Computed values

Within PET-OMat-S (machine-learned potential), the chalcopyrite CuInSe2(110) surface (8.2 Å thin film) is found to have a surface energy of 0.32 J m-2.